Calculated properties

Within PET-OMAD-S+D3(BJ) (machine-learned potential), the (100) surface of Cd2Zn3S2Se3 (Imm2) (6.0 Å film) is found to have a specific surface energy of 0.7 J m-2.
Within rMS-RPBEl, the (11$\bar{2}$0) surface plane of BaPdInGa (No. 160) (6.7 Å thick film) (remark: doubtful: it includes the strain energy of another functional's geometry) is found to have a specific surface energy of 0.6 J m-2.
The (100) surface plane of TaW$_{4}$Mo$_{4}$ (No. 139) (4.7 Å thick film) was studied in hybrid DFT (HSE06) (remark: doubtful: it includes the strain energy of another functional's geometry), where its specific surface energy equals 4.4 J m-2.
Within DFT (r2SCAN), the (110) surface of TiNiZnIn (F-43m) (8.7 Å film) is found to have a specific surface energy of 1.2 J m-2.